Relaxed structures from a DFT study of the reaction O-Zr(NMe2)(OH)2* + H2O → O-Zr(OH)3* + HNMe2 (co-reactant's ligand exchange; following O-H* + Zr(NMe2)4 → O-Zr(NMe2)3* + HNMe2 and then O-Zr(NMe2)3* + H2O → O-Zr(NMe2)2(OH)* + HNMe2 and then O-Zr(NMe2)2(OH)* + H2O → O-Zr(NMe2)(OH)2* + HNMe2; the grafted Zr is bonded to one O and one OH of the surface) on α-cristobalite SiO2(101) with 4.9 single silanols per nm²

They can include metastable forms, forms that only their symmetry keeps from distorting, and reference structures, such as a clean host or a free molecule. Many lattices were held, and may come from another functional. Learned potentials proposed many of the starting structures, and made any amorphous part.

A slab (2 C, 23 H, 1 N, 66 O, 32 Si and 1 Zr atoms), relaxed in r2SCAN+rVV10 with the first 40 atoms held:
125
Lattice="12.8567 0 0 -2.0524 12.6918 0 0 0 27.5" pbc="T T F"
H 7.08 2.814 6
H 3.353 5.987 6
H -0.375 9.16 6
H 8.755 12.333 6
H 1.73 0.184 6.474
H 10.859 3.357 6.474
H 7.132 6.53 6.474
H 3.405 9.703 6.474
O 5.86 1.102 7.332
O 2.133 4.275 7.332
O 11.262 7.448 7.332
O 7.535 10.621 7.332
Si 6.589 2.542 7.355
Si 2.862 5.715 7.355
Si -0.866 8.888 7.355
Si 8.264 12.061 7.355
Si 2.254 0.294 7.843
O 9.266 0.518 7.774
Si 11.383 3.467 7.843
O 5.539 3.691 7.774
Si 7.656 6.64 7.843
O 1.812 6.864 7.774
Si 3.929 9.813 7.843
O 10.942 10.037 7.774
O 0 2.816 7.898
O 9.129 5.989 7.898
O 5.402 9.162 7.898
O 1.675 12.335 7.898
Si 5.232 0.017 8.345
O 2.383 1.84 8.29
Si 1.505 3.19 8.345
O 11.512 5.013 8.29
Si 10.634 6.363 8.345
O 7.785 8.186 8.29
Si 6.907 9.536 8.345
O 4.058 11.358 8.29
O 7.806 2.577 8.414
O 4.078 5.75 8.414
O 0.351 8.923 8.414
O 9.48 12.096 8.414
Si 9.109 1.721 8.849
Si 1.648 8.062 8.849
Si 10.779 11.238 8.848
O 10.409 2.678 8.866
Si 5.377 4.893 8.854
O 6.681 5.848 8.865
O 2.952 9.019 8.868
O -0.773 12.192 8.867
O 5.251 0.659 9.83
O 1.548 3.835 9.822
O 10.65 7.01 9.824
O 6.926 10.151 9.84
O 8.946 1.135 10.349
O 1.427 7.452 10.326
O 10.56 10.661 10.338
O 5.186 4.318 10.352
O 0.122 2.149 11.228
O 1.783 11.669 11.242
Si 4.594 0.404 11.28
Si 0.895 3.572 11.268
O 9.218 5.356 11.261
Si 10.007 6.771 11.282
O 5.482 8.506 11.31
Si 6.303 9.896 11.304
O -0.136 4.767 11.61
O 8.997 7.977 11.642
O 3.588 1.602 11.665
O 5.299 11.122 11.659
Si 1.949 7.645 11.845
Si -1.751 10.853 11.849
Si 9.465 1.372 11.866
Si 5.692 4.519 11.879
O 3.415 7.002 12.032
O -0.291 10.186 11.997
O 10.924 0.741 12.128
O 7.162 3.882 12.082
O 9.57 2.937 12.23
O 2.099 9.213 12.202
O -1.593 12.417 12.228
O 5.816 6.079 12.275
Si 1.241 10.58 12.324
O 5.783 0.419 12.392
Si 12.481 1.099 12.365
O 2.049 3.59 12.399
Si 8.695 4.291 12.369
O 11.187 6.77 12.387
Si 4.932 7.427 12.402
O 7.466 9.929 12.425
Si 5.086 12.311 12.719
O 8.402 0.607 12.829
Si 3.374 2.751 12.801
O 4.662 3.731 12.845
Si -0.362 5.896 12.752
O 0.915 6.889 12.836
Si 8.815 9.103 12.801
O 10.07 10.118 12.843
O -0.143 1.766 13.835
O 1.451 11.181 13.796
O 8.832 4.916 13.861
O 5.141 8 13.894
H 0.764 1.722 14.175
O 3.037 2.118 14.249
H 9.728 5.086 14.182
O -0.699 5.186 14.178
O 4.781 11.664 14.216
H -0.364 4.291 14.312
O 8.701 8.458 14.278
H 8.033 7.776 14.407
H 4.529 8.597 14.379
H 5.285 10.88 14.481
H 3.734 1.643 14.755
Zr 2.641 11.41 15.347
O 3.758 9.698 15.538
O 4.98 0.68 15.61
H 5.751 1.248 15.686
H 0.905 9.285 15.986
H 3.576 9.084 16.256
H -0.439 10.062 16.823
C 0.643 9.879 16.871
N 1.389 11.127 16.908
H 0.843 9.259 17.758
H 3.628 0.21 18
C 1.026 11.959 18.033
H -0.049 12.189 18.02
H 1.243 11.462 18.991

A slab (18 H, 67 O, 32 Si and 1 Zr atoms), relaxed in r2SCAN+rVV10 with the first 40 atoms held:
118
Lattice="12.8567 0 0 -2.0524 12.6918 0 0 0 27.5" pbc="T T F"
H 7.08 2.814 6
H 3.353 5.987 6
H -0.375 9.16 6
H 8.755 12.333 6
H 1.73 0.184 6.474
H 10.859 3.357 6.474
H 7.132 6.53 6.474
H 3.405 9.703 6.474
O 5.86 1.102 7.332
O 2.133 4.275 7.332
O 11.262 7.448 7.332
O 7.535 10.621 7.332
Si 6.589 2.542 7.355
Si 2.862 5.715 7.355
Si -0.866 8.888 7.355
Si 8.264 12.061 7.355
Si 2.254 0.294 7.843
O 9.266 0.518 7.774
Si 11.383 3.467 7.843
O 5.539 3.691 7.774
Si 7.656 6.64 7.843
O 1.812 6.864 7.774
Si 3.929 9.813 7.843
O 10.942 10.037 7.774
O 0 2.816 7.898
O 9.129 5.989 7.898
O 5.402 9.162 7.898
O 1.675 12.335 7.898
Si 5.232 0.017 8.345
O 2.383 1.84 8.29
Si 1.505 3.19 8.345
O 11.512 5.013 8.29
Si 10.634 6.363 8.345
O 7.785 8.186 8.29
Si 6.907 9.536 8.345
O 4.058 11.358 8.29
O 7.806 2.577 8.414
O 4.078 5.75 8.414
O 0.351 8.923 8.414
O 9.48 12.096 8.414
Si 9.109 1.721 8.85
Si 1.649 8.063 8.849
O 10.408 2.677 8.865
Si 5.377 4.892 8.853
O 6.68 5.848 8.865
O 2.952 9.021 8.867
Si 10.78 11.238 8.85
O -0.773 12.193 8.866
O 5.244 0.659 9.829
O 1.546 3.841 9.818
O 10.643 7.011 9.824
O 6.922 10.159 9.836
O 8.945 1.134 10.349
O 5.182 4.312 10.347
O 1.441 7.459 10.332
O 10.576 10.661 10.343
O 0.11 2.169 11.227
Si 4.585 0.427 11.281
Si 0.884 3.593 11.263
O 9.198 5.381 11.277
Si 9.997 6.789 11.285
O 5.465 8.529 11.31
Si 6.291 9.916 11.297
O 1.771 11.692 11.273
O -0.143 4.792 11.594
O 8.998 8.007 11.639
O 5.29 11.149 11.641
O 3.584 1.632 11.65
Si 9.462 1.387 11.865
Si 5.688 4.524 11.872
Si 1.95 7.659 11.855
Si -1.754 10.869 11.86
O -0.293 10.209 12.044
O 10.919 0.756 12.135
O 7.154 3.88 12.081
O 3.416 7.021 12.065
O 9.566 2.953 12.214
O 5.821 6.089 12.244
O 2.096 9.229 12.206
O -1.599 12.437 12.221
O 5.781 0.451 12.385
Si 12.476 1.118 12.365
O 2.038 3.614 12.395
Si 8.683 4.301 12.374
O 11.179 6.786 12.389
Si 4.943 7.436 12.401
O 7.451 9.955 12.419
Si 1.242 10.595 12.352
Si -0.369 5.91 12.748
Si 5.079 12.336 12.704
O 8.398 0.623 12.832
Si 3.362 2.773 12.793
O 4.649 3.754 12.845
O 0.908 6.904 12.836
Si 8.8 9.128 12.801
O 10.058 10.139 12.848
O -0.141 1.786 13.833
O 1.487 11.186 13.829
O 8.807 4.902 13.874
O 5.199 7.991 13.895
H 0.769 1.751 14.166
O 3.022 2.126 14.234
H 9.693 5.111 14.198
O -0.7 5.188 14.168
O 4.766 11.668 14.197
H -0.372 4.289 14.294
O 8.659 8.484 14.276
H 7.89 7.926 14.433
H 4.604 8.596 14.392
H 5.297 10.901 14.458
H 3.719 1.632 14.723
Zr 2.692 11.39 15.359
O 4.977 0.681 15.517
O 3.849 9.711 15.535
H 5.745 1.256 15.554
H 3.607 9.1 16.239
O 1.626 11.033 16.919
H 1.086 11.279 17.668

A slab (18 H, 67 O, 32 Si and 1 Zr atoms), relaxed in r2SCAN+rVV10 with the first 40 atoms held:
118
Lattice="12.8567 0 0 -2.0524 12.6918 0 0 0 27.5" pbc="T T F"
H 7.08 2.814 6
H 3.353 5.987 6
H -0.375 9.16 6
H 8.755 12.333 6
H 1.73 0.184 6.474
H 10.859 3.357 6.474
H 7.132 6.53 6.474
H 3.405 9.703 6.474
O 5.86 1.102 7.332
O 2.133 4.275 7.332
O 11.262 7.448 7.332
O 7.535 10.621 7.332
Si 6.589 2.542 7.355
Si 2.862 5.715 7.355
Si -0.866 8.888 7.355
Si 8.264 12.061 7.355
Si 2.254 0.294 7.843
O 9.266 0.518 7.774
Si 11.383 3.467 7.843
O 5.539 3.691 7.774
Si 7.656 6.64 7.843
O 1.812 6.864 7.774
Si 3.929 9.813 7.843
O 10.942 10.037 7.774
O 0 2.816 7.898
O 9.129 5.989 7.898
O 5.402 9.162 7.898
O 1.675 12.335 7.898
Si 5.232 0.017 8.345
O 2.383 1.84 8.29
Si 1.505 3.19 8.345
O 11.512 5.013 8.29
Si 10.634 6.363 8.345
O 7.785 8.186 8.29
Si 6.907 9.536 8.345
O 4.058 11.358 8.29
O 7.806 2.577 8.414
O 4.078 5.75 8.414
O 0.351 8.923 8.414
O 9.48 12.096 8.414
Si 9.108 1.72 8.853
O 10.408 2.677 8.866
Si 5.379 4.892 8.852
O 6.68 5.85 8.864
Si 1.65 8.063 8.851
O 2.952 9.021 8.866
Si 10.781 11.237 8.854
O -0.775 12.195 8.866
O 5.216 0.671 9.821
O 1.526 3.843 9.816
O 10.663 7.013 9.82
O 6.91 10.184 9.827
O 5.202 4.306 10.347
O 1.459 7.453 10.334
O 8.938 1.147 10.359
O 10.589 10.657 10.35
O 0.086 2.18 11.245
O 9.188 5.368 11.23
Si 4.555 0.465 11.279
Si 0.853 3.608 11.257
Si 9.984 6.78 11.258
O 5.451 8.55 11.266
Si 6.258 9.949 11.281
O 1.734 11.735 11.301
O 3.558 1.681 11.64
O -0.18 4.81 11.575
O 8.971 7.993 11.584
O 5.254 11.167 11.648
Si 9.428 1.385 11.887
Si 5.679 4.546 11.877
Si 1.939 7.687 11.864
Si 11.086 10.866 11.881
O 7.146 3.926 12.147
O 3.408 7.066 12.119
O -0.305 10.241 12.113
O 10.89 0.771 12.166
O 9.536 2.953 12.246
O 5.813 6.119 12.213
O 2.069 9.258 12.186
O -1.65 12.435 12.244
O 5.769 0.517 12.356
Si 12.449 1.13 12.386
O 2.007 3.662 12.385
Si 8.691 4.323 12.37
O 11.137 6.793 12.394
Si 4.946 7.472 12.377
O 7.429 9.972 12.399
Si 1.242 10.632 12.396
Si -0.393 5.927 12.732
Si 8.752 9.104 12.745
Si 5.023 12.347 12.721
O 8.365 0.615 12.846
Si 3.331 2.818 12.786
O 4.623 3.797 12.844
O 0.88 6.92 12.823
O 10.025 10.097 12.838
O 8.927 5.002 13.836
O -0.15 1.796 13.851
O 5.145 8.104 13.861
O 1.537 11.199 13.864
O -0.743 5.199 14.148
H 0.765 1.765 14.172
O 2.983 2.186 14.228
H 9.841 4.97 14.158
H 6.051 8.121 14.197
O 8.41 8.37 14.159
O 4.623 11.725 14.196
H -0.322 4.349 14.326
H 8.767 7.485 14.296
H 5.057 10.94 14.565
H 3.723 1.796 14.764
H 5.806 1.423 15.34
O 4.973 0.976 15.51
Zr 2.544 11.692 15.5
O 3.831 10.363 16.205
O 1.165 11.632 16.829
H 3.695 9.673 16.857
H 0.476 11.789 17.47

A slab (18 H, 67 O, 32 Si and 1 Zr atoms), relaxed in r2SCAN+rVV10 with the first 40 atoms held:
118
Lattice="12.8567 0 0 -2.0524 12.6918 0 0 0 27.5" pbc="T T F"
H 7.08 2.814 6
H 3.353 5.987 6
H -0.375 9.16 6
H 8.755 12.333 6
H 1.73 0.184 6.474
H 10.859 3.357 6.474
H 7.132 6.53 6.474
H 3.405 9.703 6.474
O 5.86 1.102 7.332
O 2.133 4.275 7.332
O 11.262 7.448 7.332
O 7.535 10.621 7.332
Si 6.589 2.542 7.355
Si 2.862 5.715 7.355
Si -0.866 8.888 7.355
Si 8.264 12.061 7.355
Si 2.254 0.294 7.843
O 9.266 0.518 7.774
Si 11.383 3.467 7.843
O 5.539 3.691 7.774
Si 7.656 6.64 7.843
O 1.812 6.864 7.774
Si 3.929 9.813 7.843
O 10.942 10.037 7.774
O 0 2.816 7.898
O 9.129 5.989 7.898
O 5.402 9.162 7.898
O 1.675 12.335 7.898
Si 5.232 0.017 8.345
O 2.383 1.84 8.29
Si 1.505 3.19 8.345
O 11.512 5.013 8.29
Si 10.634 6.363 8.345
O 7.785 8.186 8.29
Si 6.907 9.536 8.345
O 4.058 11.358 8.29
O 7.806 2.577 8.414
O 4.078 5.75 8.414
O 0.351 8.923 8.414
O 9.48 12.096 8.414
Si 9.109 1.721 8.851
O 10.408 2.678 8.866
Si 5.379 4.892 8.853
O 6.679 5.851 8.865
Si 1.651 8.063 8.851
O 2.953 9.021 8.866
Si 10.779 11.237 8.853
O -0.774 12.192 8.867
O 5.223 0.67 9.821
O 1.531 3.833 9.823
O 10.663 7.017 9.818
O 6.908 10.173 9.831
O 1.466 7.452 10.336
O 10.561 10.656 10.344
O 8.943 1.144 10.354
O 5.202 4.315 10.352
O 9.187 5.367 11.219
Si 4.559 0.455 11.276
O 0.103 2.166 11.259
Si 0.872 3.593 11.272
Si 9.984 6.776 11.255
O 5.45 8.551 11.298
Si 6.259 9.952 11.287
O 1.737 11.725 11.28
O 3.561 1.668 11.637
O -0.162 4.797 11.593
O 8.967 7.986 11.586
O 5.26 11.173 11.643
Si 9.441 1.386 11.879
Si 5.681 4.539 11.884
Si 1.934 7.688 11.868
Si 11.076 10.85 11.869
O 7.153 3.927 12.143
O 3.402 7.068 12.145
O -0.315 10.211 12.053
O 10.899 0.765 12.156
O 9.551 2.956 12.232
O 5.806 6.113 12.238
O 2.07 9.259 12.19
O -1.645 12.414 12.245
O 5.768 0.507 12.357
Si 12.459 1.113 12.393
O 2.024 3.641 12.404
Si 8.699 4.321 12.364
O 11.137 6.783 12.39
Si 4.94 7.465 12.395
O 7.431 9.974 12.403
Si 1.219 10.625 12.365
Si -0.393 5.922 12.737
Si 8.749 9.097 12.747
Si 5.034 12.355 12.719
O 8.372 0.628 12.836
Si 3.347 2.791 12.802
O 4.634 3.778 12.848
O 0.875 6.923 12.827
O 10.028 10.08 12.84
O 8.939 4.999 13.828
O 1.456 11.203 13.837
O -0.149 1.765 13.863
O 5.146 8.091 13.894
H 0.753 1.7 14.213
O 3.014 2.141 14.237
H 9.852 4.96 14.153
O -0.75 5.209 14.159
H 6.065 8.097 14.204
O 8.385 8.363 14.156
O 4.668 11.727 14.196
H 8.773 7.495 14.319
H -0.302 4.381 14.369
H 5.114 10.931 14.515
H 3.72 1.682 14.761
H 5.766 1.226 15.418
H 3.977 9.121 15.434
Zr 2.517 11.478 15.477
O 4.932 0.771 15.56
O 3.66 9.927 15.856
O 1.179 11.391 16.864
H 0.749 10.856 17.529

A slab (18 H, 67 O, 32 Si and 1 Zr atoms), relaxed in r2SCAN+rVV10 with the first 40 atoms held:
118
Lattice="12.8567 0 0 -2.0524 12.6918 0 0 0 27.5" pbc="T T F"
H 7.08 2.814 6
H 3.353 5.987 6
H -0.375 9.16 6
H 8.755 12.333 6
H 1.73 0.184 6.474
H 10.859 3.357 6.474
H 7.132 6.53 6.474
H 3.405 9.703 6.474
O 5.86 1.102 7.332
O 2.133 4.275 7.332
O 11.262 7.448 7.332
O 7.535 10.621 7.332
Si 6.589 2.542 7.355
Si 2.862 5.715 7.355
Si -0.866 8.888 7.355
Si 8.264 12.061 7.355
Si 2.254 0.294 7.843
O 9.266 0.518 7.774
Si 11.383 3.467 7.843
O 5.539 3.691 7.774
Si 7.656 6.64 7.843
O 1.812 6.864 7.774
Si 3.929 9.813 7.843
O 10.942 10.037 7.774
O 0 2.816 7.898
O 9.129 5.989 7.898
O 5.402 9.162 7.898
O 1.675 12.335 7.898
Si 5.232 0.017 8.345
O 2.383 1.84 8.29
Si 1.505 3.19 8.345
O 11.512 5.013 8.29
Si 10.634 6.363 8.345
O 7.785 8.186 8.29
Si 6.907 9.536 8.345
O 4.058 11.358 8.29
O 7.806 2.577 8.414
O 4.078 5.75 8.414
O 0.351 8.923 8.414
O 9.48 12.096 8.414
Si 9.109 1.721 8.849
Si 1.649 8.063 8.85
Si 10.78 11.238 8.85
O 10.409 2.677 8.866
Si 5.377 4.892 8.854
O 6.68 5.848 8.865
O 2.952 9.021 8.867
O -0.773 12.193 8.866
O 5.245 0.659 9.829
O 1.543 3.84 9.819
O 10.642 7.008 9.825
O 6.924 10.159 9.835
O 8.945 1.133 10.348
O 5.182 4.314 10.349
O 1.442 7.457 10.332
O 10.572 10.662 10.342
O 0.112 2.164 11.229
Si 4.585 0.422 11.279
Si 0.884 3.589 11.265
O 9.202 5.374 11.281
Si 9.997 6.785 11.287
O 5.475 8.518 11.303
Si 6.292 9.91 11.295
O 1.772 11.688 11.265
O -0.145 4.785 11.602
O 8.996 8 11.641
O 5.285 11.136 11.641
O 3.584 1.625 11.653
Si 9.46 1.379 11.866
Si 5.688 4.521 11.876
Si 1.951 7.657 11.855
Si -1.754 10.865 11.859
O -0.293 10.205 12.036
O 10.919 0.751 12.134
O 7.153 3.877 12.084
O 3.418 7.022 12.067
O 9.563 2.944 12.219
O 2.097 9.228 12.205
O -1.6 12.431 12.226
O 5.82 6.084 12.254
Si 1.241 10.593 12.345
O 5.78 0.443 12.385
Si 12.475 1.113 12.366
O 2.039 3.61 12.395
Si 8.684 4.295 12.377
O 11.181 6.786 12.388
Si 4.945 7.434 12.401
O 7.452 9.952 12.417
Si 5.076 12.324 12.704
O 8.397 0.609 12.829
Si 3.362 2.767 12.795
O 4.65 3.746 12.847
Si -0.369 5.909 12.751
O 0.91 6.9 12.837
Si 8.799 9.124 12.801
O 10.06 10.131 12.847
O -0.145 1.781 13.834
O 1.479 11.19 13.82
O 8.808 4.894 13.877
O 5.202 8.006 13.889
H 0.767 1.751 14.164
O 3.017 2.12 14.235
H 9.692 5.115 14.198
O -0.702 5.193 14.174
O 4.757 11.655 14.195
H -0.379 4.294 14.301
O 8.652 8.483 14.276
H 7.858 7.964 14.442
H 4.591 8.591 14.39
H 5.284 10.886 14.458
H 3.713 1.627 14.728
Zr 2.675 11.388 15.357
O 4.978 0.677 15.514
H 5.75 1.247 15.497
O 3.819 9.701 15.534
H 3.568 9.093 16.237
O 1.592 11.038 16.909
H 1.025 11.323 17.623
